Simulation summary

Compound, Case, Method, Remark, Stable defect charge state q from VBM to CBM of Si [e]
O vacancy with added NH near the interface of SiO2 on Si(001) (model 2), "d_int = 0.2 Å (in a-SiO2, from interface #1)", TASK, one site in one model; shallow levels aren't counted, 0.00